compound	case	method	remark	reaction enthalpy at 298 K [eV]
reaction 4 MoOCl3(g) → Mo(s) + 3 MoCl4(g) + 2 O2(g)	-	ωB97M(2) with measured sublimation enthalpies	the same calculation in ωB97M-V missed its lab check	9.72
the reaction Ru(dmbd)(CO)3(g) + 3 O2(g) → Ru(s) + 9 CO(g) + 5 H2(g)	dmbd: 2,3-dimethylbutadiene	ωB97M-V with measured sublimation enthalpies	this method missed its lab check	-5.54